Task: estimate the DFT (PBEsol) result for substitutional Ge on the As site (Ge_As) in Sr₅As₃ in P6₃/mcm, no. 193 (1-in-12 replacement).
Answer: average DOS within approximately ±0.4 eV of the Fermi level 0.270 states/eV per atom

Task: estimate the DFT (r2SCAN) result for substitutional Sn on the Ga site (Sn_Ga) in Ga₂Ag₂S₃Te in C2, no. 5 (1-in-8 replacement).
Answer: unit-cell edge length a 12.38 Å, b 5.839 Å, unit-cell edge length c 6.021 Å, avg. dopant–NN distance (4 neighbors) 2.653 Å and volume change per atom 2.384 %

Task: estimate the PBEsol+DMFT result for a neutral Zn-on-Co antisite in SrCoZnP in P4/nmm (32-atom cell).
Answer: largest long-lived d-shell local moment in the paramagnetic state 0.299 μB and maximum instantaneous local moment of a d shell 1.394 μB

Task: estimate the DFT (LDA) result for CuSc₈C₄ in P-1, no. 2.
Answer: average DOS within approximately ±0.4 eV of the Fermi level 0.848 states/eV per atom